DFT results

r2SCAN gives Hf0.5Zr0.5O2 in the tetragonal P42/nmc phase (in-plane lattice fixed to the polar phase's (101) plane at -1% biaxial strain, most stable orientation of this phase, one Hf16Zr16O64 special quasirandom structure) (remark: the same calculation in r2SCAN+rVV10 missed its lab check) an energy difference from the polar Pca2_1 film, E − E_film(Pca2_1) of 58.8 meV per formula unit.